{"compound": "Sc8Se", "space_group": "P-62m", "method": "r2SCAN", "Sc 3d PDOS at EF (states/eV/Sc atom)": 1.09, "Se 4p PDOS at EF (states/eV/Se atom)": 0.057}
{"compound": "trigonal MnTi5S10 (manganese titanium sulfide)", "space_group": "P-3m1", "method": "r2SCAN+rVV10", "Mn 3d PDOS at EF (states/eV/Mn atom)": 0.28, "Ti 3d PDOS at EF (states/eV/Ti atom)": 0.54, "S 3p PDOS at EF (states/eV/S atom)": 0.044}
{"compound": "ScTiBe2Si2", "space_group": "P-3m1", "method": "r2SCAN", "Sc 3d PDOS at EF (states/eV/Sc atom)": 0.66, "Ti 3d PDOS at EF (states/eV/Ti atom)": 0.92, "Si 3p PDOS at EF (states/eV/Si atom)": 0.11}
{"compound": "cubic intermetallic MgRhAuZn", "space_group": "F-43m", "method": "r2SCAN", "Rh 4d PDOS at EF (states/eV/Rh atom)": 1.01, "Au 5d PDOS at EF (states/eV/Au atom)": 0.15, "Zn 3d PDOS at EF (states/eV/Zn atom)": 0.008}